First-principles data

[SevenNet-0 (machine-learned potential)] Sr2BiTaO6 [#38], +1% (010) biaxial strain: elastic strain energy = 0.808 meV/atom, mean in-plane stress (negative in compression) = 0.721 GPa
[PET-OMat-S (machine-learned potential)] NbMoCo6 [#187], ε = -3.6% along [11-20], all other strain components zero: elastic strain energy = 20.57 meV/atom, uniaxial stress (tension positive) = -16.46 GPa
[PET-OMat-S (machine-learned potential)] SnPbSi2Ge4 [#82], -1% (001) biaxial strain: elastic strain energy = 1.436 meV/atom, mean in-plane stress (negative in compression) = -0.900 GPa
[rigid-ion Morse (force field)] ZnO, nanosheet, +0.75% in-plane biaxial strain: elastic strain energy = 2.387 meV/atom, mean normal membrane stress (tension positive) = 1.258 N/m
[PBEsol] ordered Ga0.75Al0.25As [#6], -2% (001) biaxial strain (remark: doubtful): elastic strain energy = 9.884 meV/atom
[PBE] cubic perovskite SrNbO3 [#221], ε = -1.5% along [110], all other strain components zero: elastic strain energy = 2.699 meV/atom, uniaxial stress (tension positive) = -4.178 GPa
[GFN1-xTB (tight binding)] ordered Bi2Te1.5S0.5Se [#6], uniaxial strain ∥ [001]: -1%: elastic strain energy = 0.241 meV/atom, uniaxial stress (tension positive) = -0.288 GPa
[MEAM (force field)] hcp Rh [P63/mmc], -1% uniaxial strain along [0001]: elastic strain energy = 2.040 meV/atom, uniaxial stress (tension positive) = -4.832 GPa
[SevenNet-l3i5 (machine-learned potential)] GeZrO4 [#11], uniaxial strain ∥ [010]: +1%: elastic strain energy = 0.587 meV/atom, uniaxial stress (tension positive) = 1.546 GPa
[PBE] rutile GeO2 [#136], +0.75% (110) biaxial strain: elastic strain energy = 1.917 meV/atom, mean in-plane stress (negative in compression) = 4.271 GPa
[PBE] ordered Zr0.5Ti0.5O2 [#31], uniaxial strain ∥ [100]: +3%: elastic strain energy = 7.253 meV/atom, uniaxial stress (tension positive) = 4.067 GPa
[MACE-MPA-0 (machine-learned potential)] ordered Sn0.5Ge0.5SSe, nanosheet, +1% uniaxial strain along the shortest lattice vector: elastic strain energy = 0.644 meV/atom, σ2D (uniaxial, tensile positive) = 0.525 N/m
[PET-OMAD-S (machine-learned potential)] low quartz (SiO2), +2% (0001) biaxial strain: elastic strain energy = 2.627 meV/atom, mean in-plane stress (negative in compression) = 1.561 GPa
[MACE-MPA-0+D3(BJ) (machine-learned potential)] YSc4In2N7 [#8], uniaxial strain ∥ [010]: +1.2%: elastic strain energy = 1.784 meV/atom, uniaxial stress (tension positive) = 3.933 GPa
[PET-OMat-S (machine-learned potential)] Ti2NbAl5 [#25], under biaxial strain of -3% in the (100) plane, other dimensions fixed: elastic strain energy = 25.41 meV/atom, mean in-plane stress (negative in compression) = -9.000 GPa
[MACE-MPA-0 (machine-learned potential)] CaZrO3 [#8], under biaxial strain of -2.4% in the (010) plane, other dimensions fixed: elastic strain energy = 13.86 meV/atom, mean in-plane stress (negative in compression) = -7.464 GPa
[PBEsol] InB2AlP4 [Amm2], +2% uniaxial strain along [001]: elastic strain energy = 3.624 meV/atom, uniaxial stress (tension positive) = 3.571 GPa
[r2SCAN] CdZn2O3 [#44], +1.5% (001) biaxial strain: elastic strain energy = 1.300 meV/atom, mean in-plane stress (negative in compression) = 1.039 GPa
[r2SCAN+D3(BJ)] H [#139], uniaxial strain ∥ [001]: +2.4% (remark: doubtful: it relaxed to a cell whose proportions differ from the given one's by over 8%): elastic strain energy = -0.358 meV/atom, uniaxial stress (tension positive) = 0.049 GPa
[PET-OMat-S (machine-learned potential)] TlGaBi2 [#123], uniaxial strain ∥ [100]: +0.8%: elastic strain energy = 0.181 meV/atom, uniaxial stress (tension positive) = 0.255 GPa
[PET-OMat-S (machine-learned potential)] zeta-Mn2N, uniaxial strain ∥ [001]: +1.2%: elastic strain energy = 0.861 meV/atom, uniaxial stress (tension positive) = 2.440 GPa
[PBE] Ta2NbN3 [#174], +1% (10-10) biaxial strain: elastic strain energy = 4.272 meV/atom, mean in-plane stress (negative in compression) = 5.850 GPa
[PET-OMat-S (machine-learned potential)] Li2SbNbO6 [R-3], -2% uniaxial strain along [11-20]: elastic strain energy = 2.831 meV/atom, uniaxial stress (tension positive) = -4.204 GPa
[SevenNet-0 (machine-learned potential)] ordered Sn0.5Ge0.25Si0.25O2 [#5], -0.75% (100) biaxial strain: elastic strain energy = 0.164 meV/atom, mean in-plane stress (negative in compression) = -0.203 GPa
[LDA] HfSSe [#156], uniaxial strain ∥ [0001]: +4.5%: elastic strain energy = 4.176 meV/atom, uniaxial stress (tension positive) = 1.364 GPa
[PET-OMat-S (machine-learned potential)] ordered Cd0.2Mg0.8O [#119], -2.4% (001) biaxial strain: elastic strain energy = 5.183 meV/atom, mean in-plane stress (negative in compression) = -2.777 GPa
[PBE] orthorhombic LaTaO4, under biaxial strain of +3% in the (001) plane, other dimensions fixed: elastic strain energy = 20.21 meV/atom, mean in-plane stress (negative in compression) = 7.386 GPa
[CHGNet 0.3.0 (machine-learned potential)] Zr3TaAl2C2 [#156], uniaxial strain ∥ [0001]: -1.5%: elastic strain energy = 1.214 meV/atom, uniaxial stress (tension positive) = -1.597 GPa
[PET-MAD-S 1.6+D3(BJ) (machine-learned potential)] YInN2 [P4/nmm], +1.6% uniaxial strain along [110], other dimensions held: elastic strain energy = 2.884 meV/atom, uniaxial stress (tension positive) = 4.091 GPa
[Stillinger-Weber (force field)] Zn10SSe8Te [Cm], -3% biaxial strain in the (001) plane: elastic strain energy = 16.58 meV/atom, mean in-plane stress (negative in compression) = -3.984 GPa
[r2SCAN] ZrS2, nanosheet, +2% uniaxial strain along the shortest lattice vector: elastic strain energy = 3.615 meV/atom, σ2D (uniaxial, tensile positive) = 1.495 N/m
[PET-OMAD-S (machine-learned potential)] HfZrGe2O8 [P2], +2.25% shear strain between [010] and [001]: elastic strain energy = 0.828 meV/atom, shear stress component = 1.053 GPa